{"formula": "Nb6GaSn", "sg": "#200", "xc": "G₀W₀@r2SCAN", "band narrowing at EF from r2SCAN to G0W0 [%]": 3, "width of the occupied bands in r²SCAN-based single-shot GW [eV]": 4.98, "quasiparticle renormalization factor Z at EF from G₀W₀ on top of r²SCAN": 0.721}
{"formula": "TiS", "sg": "P63/mmc", "xc": "G₀W₀@r2SCAN", "band narrowing at EF from r2SCAN to G0W0 [%]": 3, "width of the occupied bands in r²SCAN-based single-shot GW [eV]": 8.58, "quasiparticle renormalization factor Z at EF from G₀W₀ on top of r²SCAN": 0.649}